Compound; Space group; Functional; Absorption of a small sphere in water (400 to 700 nm) [μm²/μm³]; Absorption of a small sphere in water (700 to 1350 nm) [μm²/μm³]
Cu₅Ca₂Si₃; Ibam; r²SCAN; 29; 4.5
Ba2LuIrO6; Fm-3m; r²SCAN; 11; 0.98
Al₉HfLi₂; P4/mmm; r²SCAN; 7.7; 2.9
Zn₂RhSc; I4/mmm; r²SCAN; 8.6; 7.4
ZnCuRhBa; R3m; r²SCAN; 22; 6.2
Rb2Sn2BiP; P3m1; r2SCAN+rVV10; 7.7; 1.9
Zn₂Rh; I4₁/amd; r²SCAN; 20; 6.3
Ni₆BaP₂; P4/mmm; r²SCAN; 24; 5.5
Zn₃PdMg; P2₁/m; r²SCAN; 15; 2.6
Ca2Rh2Bi; C2/c; r²SCAN; 19; 5.1
ZnCu₄Pd₇; P3̄m1; r²SCAN; 20; 4.5
TlNiO₃ (thallium nickelate); Pnma; r2SCAN+U; 16; 12
Co3Ir; Pm-3m; r²SCAN; 11; 3.8
ordered Ba₀.₅Sr₀.₅F; R3̄m; r²SCAN; 34; 26
CuIr₄B₃; Pmmm; r²SCAN; 12; 6.8
AlIn₂Zr₆; P6̄2m; r²SCAN; 18; 6.1
Pt₂GeSi₂; P2₁/m; r²SCAN; 15; 5.2
MnPd4PtP; P4/mmm; r²SCAN; 14; 4.6
Ru₂FeTa; Fm3̄m; r²SCAN; 8.1; 3.0
AuZr₃N; Pm3̄m; r²SCAN; 13; 5.2
Al₃La₂; Fdd2; r²SCAN; 16; 4.4
Al₃PtY; P2₁/m; r²SCAN; 16; 5.7
In₃Ca₄Ge; P4/mmm; r²SCAN; 27; 5.2
In₃Zn₂Sr₃; Cmcm; r²SCAN; 20; 5.7
rock-salt HgSe; Fm-3m; r²SCAN; 7.0; 12
Au₅PtPd₆; Immm; r²SCAN; 19; 4.1
Sc2RhSi; Amm2; r²SCAN; 17; 4.8
Ag2Zn; I4/mmm; r²SCAN; 27; 0.63
SnHoLi; P6₃mc; r²SCAN; 18; 4.0
CuZrSc₂O; P4/mmm; r²SCAN; 18; 5.7
IrPt₂Te₆; P3̄1m; r2SCAN+rVV10; 13; 4.4
Au₃Ca₂Si; Pmm2; r²SCAN; 23; 9.1